Calculations on the recoil ejection of SiH from the surface of Si(110), with one H on each top Si atom (kick along the outward normal to the group SiH as a whole, which has 3 Si-Si bonds to the surface and whose Si lies 1.22 Å below the highest atom, 1.25 nm² cell at 0 K) with r2SCAN (remark: Bader's method divides the host's own bonds unreliably) yield a Bader charge of the kicked Si (before the kick) of 0.54 e and a mean Bader charge of the Si bonded to it (before the kick) of 0.49 e.